Calculations on orthorhombic CsAlSe2(110) surface (space group Ama2) (t_film = 8.3 Å) with DFT-HSE06 yield a mean distance to the nearest neighbour of 2.607 Å, a distance between the film's outermost nuclei of 7.572 Å and a shortest distance between two atoms of 2.202 Å.
Calculations on monoclinic Ti2Ta2C3(001) surface (space group C2/m) (t_film = 5.2 Å) with DFT-r2SCAN yield a mean distance to the nearest neighbour of 2.106 Å, a distance between the film's outermost nuclei of 3.599 Å and a shortest distance between two atoms of 2.065 Å.
Calculations on tetragonal RuAl8(001) surface (space group I4/mmm) (t_film = 7.8 Å) with DFT-r2SCAN yield a mean distance to the nearest neighbour of 2.612 Å, a distance between the film's outermost nuclei of 6.104 Å and a shortest distance between two atoms of 2.424 Å.
With DFT-r2SCAN, we obtain for monoclinic Hf4S(001) surface (space group P2/c) (t_film = 11.4 Å) a mean distance to the nearest neighbour of 2.509 Å, a distance between the film's outermost nuclei of 9.809 Å and a shortest distance between two atoms of 2.467 Å.
Calculations on the (10-10) surface of ScNb2B6 (space group P6/mmm) (4.6 Å film) with DFT-r2SCAN yield a mean distance to the nearest neighbour of 1.983 Å, a distance between the film's outermost nuclei of 3.050 Å and a shortest distance between two atoms of 1.753 Å.
Calculations on a (10-10) film of Rb2NaRhBr6 (about 13 Å thick (on the ordered crystal's own axes), with Cs for the outermost Rb) with DFT-PBEsol yield a mean distance to the nearest neighbour of 2.730 Å, a height between the outermost atoms of 10.44 Å and a distance from a replaced site to the nearest atom of the rest of the film of 3.536 Å.
With DFT-r2SCAN, we obtain for the (100) surface of CsCo2P2 (space group I4/mmm) (5.5 Å film) a mean distance to the nearest neighbour of 2.420 Å, a distance between the film's outermost nuclei of 4.447 Å and a shortest distance between two atoms of 2.099 Å.
Calculations on monoclinic Ta4W3Mo4(110) surface (space group C2/m) (t_film = 8.9 Å) with DFT-r2SCAN yield a mean distance to the nearest neighbour of 2.653 Å, a distance between the film's outermost nuclei of 8.028 Å and a shortest distance between two atoms of 2.561 Å.
With DFT-PBEsol, we obtain for wurtzite CdO(11-20) surface (t_film = 9.1 Å) a mean distance to the nearest neighbour of 2.150 Å, a distance between the film's outermost nuclei of 7.355 Å and a shortest distance between two atoms of 2.105 Å.
With DFT-r2SCAN, we obtain for the (110) surface of Ra2YMoO6 (space group Fm-3m) (8.9 Å film) a mean distance to the nearest neighbour of 2.154 Å, a distance between the film's outermost nuclei of 8.461 Å and a shortest distance between two atoms of 1.779 Å.
With DFT-r2SCAN, we obtain for the (100) surface of Zr6MoAg (space group C2/m) (11.6 Å film) a mean distance to the nearest neighbour of 2.885 Å, a distance between the film's outermost nuclei of 9.584 Å and a shortest distance between two atoms of 2.723 Å.
Calculations on rhombohedral Cd3HgS2Se2(11-20) surface (space group R3m) (t_film = 4.2 Å) with DFT-HSE06 yield a mean distance to the nearest neighbour of 2.505 Å, a distance between the film's outermost nuclei of 2.687 Å and a shortest distance between two atoms of 2.452 Å.
Calculations on monoclinic Zr2CoGa(100) surface (space group P2_1/m) (t_film = 10.2 Å) with DFT-r2SCAN yield a mean distance to the nearest neighbour of 2.571 Å, a distance between the film's outermost nuclei of 7.821 Å and a shortest distance between two atoms of 2.526 Å.
Calculations on the (101) surface of Zr4NiBi2 (space group I4/mcm) (9.2 Å film) with DFT-r2SCAN yield a mean distance to the nearest neighbour of 2.704 Å, a distance between the film's outermost nuclei of 8.189 Å and a shortest distance between two atoms of 2.462 Å.
Calculations on monoclinic SnSe3(100) surface (space group P2_1/m) (t_film = 16.8 Å) with DFT-PBEsol yield a mean distance to the nearest neighbour of 2.500 Å, a distance between the film's outermost nuclei of 14.49 Å and a shortest distance between two atoms of 2.214 Å.
With DFT-r2SCAN, we obtain for monoclinic Pd8InAl2(100) surface (space group C2/m) (t_film = 19.3 Å) a mean distance to the nearest neighbour of 2.544 Å, a distance between the film's outermost nuclei of 17.89 Å and a shortest distance between two atoms of 2.414 Å.
With DFT-r2SCAN, we obtain for the (110) surface of ZrTiCoPd (space group P4mm) (4.2 Å film) a mean distance to the nearest neighbour of 2.446 Å, a distance between the film's outermost nuclei of 2.339 Å and a shortest distance between two atoms of 2.284 Å.
With DFT-PBEsol, we obtain for a (001) film of YRuSn2 (about 11 Å thick (on the ordered crystal's own axes), with In for the outermost Sn) a mean distance to the nearest neighbour of 2.757 Å, a height between the outermost atoms of 10.46 Å and a distance from a replaced site to the nearest atom of the rest of the film of 2.672 Å.
Calculations on the (100) surface of NbPtPd4 (space group Cmmm) (3.9 Å film) with DFT-r2SCAN yield a mean distance to the nearest neighbour of 2.589 Å, a distance between the film's outermost nuclei of 2.380 Å and a shortest distance between two atoms of 2.514 Å.
With DFT-PBEsol, we obtain for trigonal MnNi3Zn2(10-10) surface (space group P-3m1) (t_film = 3.5 Å) a mean distance to the nearest neighbour of 2.324 Å, a distance between the film's outermost nuclei of 2.670 Å and a shortest distance between two atoms of 2.250 Å.
Calculations on a thin (0001)-oriented layer of Ba (≈14 Å thick, Ba → Ca substitution at the outermost Ba sites) with DFT-PBEsol yield a mean distance to the nearest neighbour of 4.017 Å, a height between the outermost atoms of 9.859 Å and a distance from a replaced site to the nearest atom of the rest of the film of 4.017 Å.
Calculations on rhombohedral CaIrGaAl(11-20) surface (space group R3m) (t_film = 8.5 Å) with DFT-r2SCAN yield a mean distance to the nearest neighbour of 2.575 Å, a distance between the film's outermost nuclei of 6.534 Å and a shortest distance between two atoms of 2.413 Å.
With DFT-PBEsol, we obtain for the (010) surface of Hf2NiP (space group P21/m) (7.1 Å film) a mean distance to the nearest neighbour of 2.415 Å, a distance between the film's outermost nuclei of 5.539 Å and a shortest distance between two atoms of 2.277 Å.
With DFT-HSE06, we obtain for tetragonal BeTl2SiTe4(100) surface (space group I-42m) (t_film = 12.5 Å) a mean distance to the nearest neighbour of 2.696 Å, a distance between the film's outermost nuclei of 11.15 Å and a shortest distance between two atoms of 2.468 Å.